At the DFT (r2SCAN) level, Rb₂Sc₂In₂O₇ (P3̄1m) shows a number of electrons in occupied 5p states per In atom of 0.8, a centre of gravity of the occupied In 5p states with respect to the top of the valence band of -2.44 eV, a number of electrons in occupied 2p states per O atom of 5.0 and a centre of gravity of the occupied O 2p states with respect to the top of the valence band of -1.37 eV.
According to DFT (r2SCAN), Ca₂Au₂Ge (C2/c) has a principal component of the electric field gradient at the calcium site of 1.02 ×10²¹ V/m², a η of the EFG at Ca of 0.97, an absolute value of the nuclear quadrupole coupling constant of calcium of 1.01 MHz, a maximum calcium nuclear quadrupole resonance (NQR) frequency of 0.194 MHz, a principal component of the electric field gradient at the germanium site of 4.13 ×10²¹ V/m² and a η of the EFG at Ge of 0.50.
At the r²SCAN+rVV10 level, LiPuI₃ (P2₁/m) shows a net magnetization of 0.38 T.
At the DFT (r2SCAN) level, Sc₆Co₂Ni (Immm) shows a number of electrons in occupied 3d states per Sc atom of 1.9, a band center ε_3d − E_F of occupied Sc states of -1.46 eV, a number of electrons in occupied 3d states per Co atom of 8.0, a band center ε_3d − E_F of occupied Co states of -1.81 eV, a number of electrons in occupied 3d states per Ni atom of 8.8 and a band center ε_3d − E_F of occupied Ni states of -1.97 eV.
According to DFT (r2SCAN), Sm₂Al₃Ge₄ (Cmce) has a formation enthalpy of -0.5 eV per atom.
At the DFT (r2SCAN) level, Sr₂Cu₂ZrS₅ (C2/m) shows an effective mass of holes in the b direction of 0.44 m0, a hole band mass in a direction inclined at 6° to [001] of 1.3 m0 and a hole effective mass m_h* at 6° from the (100) normal of 1.9 m0.
At the DFT (r2SCAN) level, VFe₁₄Ge (Cmmm) shows a mean net atomic charge of V from Bader analysis of 0.87 e, a mean net atomic charge of Fe from Bader analysis of -0.02 e and a mean net atomic charge of Ge from Bader analysis of -0.54 e.
At the DFT (r2SCAN) level, Li₆Sb₂S₇ (C2/m) shows an avg. Bader vol. (Li) of 3.9 Å³, an avg. Bader vol. (Sb) of 16.7 Å³ and an avg. Bader vol. (S) of 32.2 Å³.